First-principles data

Crystal	Symmetry	System	Method	Remark	Magnetic moment [μB per atom]
Ti3Cr2N5	Immm	(001) surface, 7.3 Å film	r2SCAN	-	0.45
Nb2VS6	Cm, #8	-	rVV10	-	0.27
Fe2CoNi2	R-3m, #166	(10-11) face, 4.3 Å slab	r2SCAN+rVV10	-	1.88
HfWTi2O8	-	(100)-oriented film, approximately 10 Å in thickness, {100}-oriented in the parent tetragonal frame, sulfur in place of the outermost oxygen	PBEsol	-	0.15
Ba3Hf2MnO9	P-3m1	-	AM05	-	0.20
Rb2NiBr5	I4mm	-	r2SCAN	-	0.12
Hf7TiTa4Fe4	C2/m	-	r2SCAN	-	0.22
Cr2Ru4BeSn	P4/mmm, #123	-	r2SCAN	-	0.32
Mn2Pt5Zn	Pbam	(100) surface, 5.4 Å film	HSE06	-	1.15
Fe6Co2N	I4/mmm, #139	-	PBEsol	-	1.84
Mn3Ga4	R-3m, #166	(10-11) face, 7.1 Å slab	PBEsol	-	1.13
Pd3Ni	P63/mmc	-	LDA	-	0.45
MnNi4Si2Ge4	I-42m, #121	-	r2SCAN+rVV10	-	0.40
KMnCl3	P4/mbm, #127	-	HSE06+SOC	not the ground state	1.00
TlNiGaF6	P312, #149	(11-20) face, 7.8 Å slab	r2SCAN	-	0.22
Co2Ag3Al3	Cm	(010) surface, 4.3 Å film	HSE06	-	0.47